| formula | symmetry | system | method | remark | lowest optical phonon frequency at Γ (imaginary shown as negative) [cm⁻¹] |
|---|---|---|---|---|---|
| Mn3CrHf2 | R-3m, rhombohedral | -1.5% uniaxial strain along [1-100] | r²SCAN | doubtful | 139.9 |